{"compound": "RuCo4Ga3", "space_group": "P4/mmm", "method": "PET-OMat-S (machine-learned potential)", "C44 [GPa]": 125.3, "ν (Hill average)": 0.317, "longitudinal sound velocity v_l (polycrystalline) [km/s]": 5.474, "transverse wave speed c_T in a polycrystalline solid [km/s]": 2.832, "Debye temperature Θ_D from the average sound velocity [K]": 411.6}
{"compound": "NbV3CN3", "space_group": "P3m1, #156", "method": "PBEsol", "atomic volume [Å³ per atom]": 9}
{"compound": "ordered RbMg0.5Zn0.5F3", "space_group": "Fm-3m, #225", "system": "fixed Rb2MgCdF6 cell", "method": "PET-MAD-S 1.6 (machine-learned potential)", "bulk modulus K [GPa]": 49}
{"compound": "AmO2", "space_group": "Fm-3m", "system": "+0.75% biaxial strain in the (001) plane", "method": "r2SCAN", "magnetic moment per atom [μB/atom]": 1.7}
{"compound": "C16H10CdN4S4", "space_group": "C2, #5", "method": "HSE06+D3(BJ)", "calculated direct gap E_g,dir [eV]": 3.743}
{"compound": "BaSrScHfO6", "space_group": "F-43m, #216", "method": "r2SCAN", "crystallographic density D_x [g/cm3]": 6.331, "mean nearest-neighbour (NN) spacing [Å]": 2.241, "lattice constant a [Å]": 8.297, "average distance from the Hf site to its 6 nearest neighbors [Å]": 2.065}
{"compound": "Ni2PbGa2", "space_group": "P63/mmc, #194", "method": "r2SCAN", "ΔH_f [eV/atom]": -0.1}
{"compound": "MAX-phase Ti2AlN", "method": "BLYP", "near-Fermi-level density of states (DOS, window half-width ≈ 0.2 eV) [states/eV per atom]": 0.474}